(101) α-CuAlBr4 surface [P-42c], d_slab = 5.0 Å / HSE / specific surface energy 0.05 J/m^2